Calculated properties

- CaPt₄Al₆ in #187, Ge-for-Al substitution (GeAl) (5-fold site), 1 in 18: HSE06 hybrid DFT density of states within about 0.4 eV of the Fermi level 0.304 states/eV per atom
- TiHf5C5N in P2/m: r2SCAN meta-GGA density of states within about 0.4 eV of the Fermi level 0.152 states/eV per atom
- In₄NAs₂Sb in #8: DFT (PBEsol) density of states within about 0.4 eV of the Fermi level 0.152 states/eV per atom
- HfCrAlC in #187: rev-vdW-DF2 density of states within about 0.4 eV of the Fermi level 0.598 states/eV per atom, spin polarisation near the Fermi level 23.63 %, largest spin moment on one atom 1.554 μB